According to transition-state theory on rev-vdW-DF2//r2SCAN+rVV10, HfCl4 adsorbed on a full inhibitor layer of FC6H4NH2 (bound by FC6H4NH2 + OH* → C6H5NF* + H2O; 3.3 per nm²) on a-HfO2 with a surface OH coverage of 6.7 per nm² (1.19 nm² surface unit cell, gas-phase pressure of 10 Pa) (remark: not checked against measurements; it binds more strongly between the inhibitors; one patch of a glass that a learned potential made; rates may be too high at low temperature; with estimated vibrations) has a log10 of the equilibrium fractional coverage by the intact molecule, ignoring reactions (250 °C) of -8.6. According to transition-state theory on rev-vdW-DF2//r2SCAN+rVV10, dicarbonyl(methylcyclopentadienyl)(nitrosyl)molybdenum adsorbed on a full inhibitor layer of aniline (bound by aniline → C6H6N* + ½ H2; 2.7 per nm²) on bare W(110) (1.48 nm² cell, gas at 10 Pa) (remark: not checked against measurements; with estimated vibrations) has a log10 of the equilibrium fractional coverage by the intact molecule, ignoring reactions (250 °C) of -7.6. According to transition-state theory on rev-vdW-DF2//r2SCAN+rVV10, MoO2Cl2 adsorbed on a full inhibitor layer of phenylphosphonic acid (bound by PhPO3H2 + OH* → PC6H6O3* + H2O; 3.4 per nm²), less one molecule per cell, on amorphous SiO2 with 4.1 OH per nm² (1.45 nm² cell, gas at 10 Pa) (remark: not checked against measurements; one patch of a glass that a learned potential made; the slab has a lower form; with estimated vibrations) has a log10 of the equilibrium fractional coverage by the intact molecule, ignoring reactions (400 °C) of -5.4.